O at the fcc Cu Σ13(320)[001] STGB, GB solute coverage = 1.45 atoms nm⁻² / r²SCAN (remark: this method missed its lab check) / minimum segregation energy over all sites, relative to the most stable bulk Cu site (negative if bound): -1.14 eV
wurtzite Al0.67Sc0.33N doped with Mg on 18.8% of cation sites and charge-compensated by vacancies on 6.25% of the N sites, zero stress, one Al23Sc16Mg9N45 special quasirandom structure (SQS) / r²SCAN+rVV10 (remark: this method missed its lab check) / optical dielectric constant normal to the c-axis: 5.01 / ε∞,∥: 5.41
ZrCp(NMe2)3 adsorbed on fluorinated monoclinic HfO2(001), with 7.6 bridging F per nm², molecularly adsorbed at 0.95 per nm² / r²SCAN+rVV10 (remark: not checked against measurements; one of several forms of this termination; the surface is metastable, as it has a lower form) / adsorption energy, defined as E(adsorbate/surface) − E(surface) − E(free adsorbate): -2.54 eV
Si-doped polar orthorhombic HfO2 (Pca2₁) with Si on 6.25% of cation sites, zero stress, one Hf30Si2O64 special quasirandom structure (SQS) / HSE (remark: not checked against measurements; uncertain, as one strain is very soft) / bulk modulus K (VRH): 152 GPa / G_VRH: 71 GPa